Formula; Symmetry; System; Method; Remark; Result
loss of one O atom from adsorbed N2O to the Co(0001) surface, leaving N2* and O*; -; -; RPBE//rev-vdW-DF2; not checked against measurements; reaction energy at infinite separation of the adsorbed species -3.05 eV
4H-SiC; P63mc; vacancy of C, in its lowest form at each charge; HSE06; "it may have changed its form; not checked against measurements"; change in defect formation energy at -2% biaxial strain in the (001) plane for charge state +1, with the Fermi level at the VBM -216 meV